LaTaO₄ (lanthanum orthotantalate) (P2/c) was studied in PBE, where its average of the 8 shortest interatomic distances from the La site equals 2.528 Å.